Computed values

calcium hexafluorotitanate (CaTiF6) in Fm-3m, (110) face, 11.6 Å film; r²SCAN; electron affinity 4.9 eV
ZnSn4MgO6, two-dimensional (2D) nanosheet; LDA+U (remark: doubtful); electron affinity 3.0 eV